Formula & Case & Theory & Remark & Result \\
\hline
monoclinic (P21/c) HfO2 with Er on 6.25% of the cation sites and compensating vacancies on 1.56% of the O sites & clamped to the polar phase's (111) plane at -2% biaxial strain, in its own lowest orientation, one quasi-random Hf30Er2O63 cell & r2SCAN+rVV10 & the monoclinic phase is strongly distorted & ECN of Er 6.6; average bond distance of Er to its bonded neighbors 2.266 Å; ECN of Hf 6.3; average bond distance of Hf to its bonded neighbors 2.111 Å; ECN of O 3.3; average bond distance of O to its bonded neighbors 2.121 Å \\
polar orthorhombic (Pca21) Hf0.5Zr0.5O2 with Er on 6.25% of the cation sites and compensating vacancies on 1.56% of the O sites & (111) film at 0% biaxial strain, one quasi-random Hf15Zr15Er2O63 cell & r2SCAN+rVV10 & - & ECN of Er 6.4; average bond distance of Er to its bonded neighbors 2.248 Å; ECN of Hf 6.7; average bond distance of Hf to its bonded neighbors 2.131 Å; ECN of Zr 6.6; average bond distance of Zr to its bonded neighbors 2.142 Å \\
polar orthorhombic (Pca21) Hf0.5Zr0.5O2 with Er on 18.8% of the cation sites and compensating vacancies on 4.69% of the O sites & stress-free, one quasi-random Hf13Zr13Er6O61 cell & r2SCAN+rVV10 & the polar phase is strongly distorted; a more distorted form of the stress-free polar phase is lower & ECN of Er 6.6; average bond distance of Er to its bonded neighbors 2.266 Å; ECN of Hf 6.4; average bond distance of Hf to its bonded neighbors 2.122 Å; ECN of Zr 6.5; average bond distance of Zr to its bonded neighbors 2.142 Å \\
monoclinic Hf0.5Zr0.5O2, space group P21/c, doped with erbium (12.5% of cation sites) and containing 3.12% compensating oxygen vacancies & stress-free, one quasi-random Hf14Zr14Er4O62 cell & r2SCAN+rVV10 & - & ECN of Er 6.6; average bond distance of Er to its bonded neighbors 2.266 Å; ECN of Hf 6.5; average bond distance of Hf to its bonded neighbors 2.119 Å; ECN of Zr 6.6; average bond distance of Zr to its bonded neighbors 2.137 Å \\